First-principles data

We ran r2SCAN+rVV10 on NpTl8S6 (R-3, rhombohedral) and found that its magnetic moment is 0.00 μB/atom. We ran r2SCAN on NbMnNiIr (Pmmm) and found that its magnetic moment is 0.70 μB/atom. When NiLi2Na2F6 (P-31m, trigonal) is calculated with r2SCAN+U, the magnetic moment is 0.18 μB/atom. When Nb6MoMn (I4/mmm) is calculated with r2SCAN, the magnetic moment is 0.00 μB/atom. We ran r2SCAN on TiAmCdSbO7 (Imma, orthorhombic) and found that its magnetic moment is 0.55 μB/atom. We ran r2SCAN on BiTi (P63/mmc, hexagonal) and found that its magnetic moment is 0.00 μB/atom. We ran r2SCAN on Mn2TiHf (P4/mmm, tetragonal) and found that its magnetic moment is 0.89 μB/atom. When VTiCu6Se8 (P-4m2, tetragonal) is calculated with r2SCAN, the magnetic moment is 0.00 μB/atom.